Simulation summary

dimethylaminosilane (DMAS) adsorbed on a bare Cu(110) slab, adsorbed without dissociation, 0.93/nm²; vdW-DF2 (remark: at best metastable, as a reacted form is lower in r2SCAN+rVV10); shortest bond from adsorbate N to surface Cu: 2.29 Å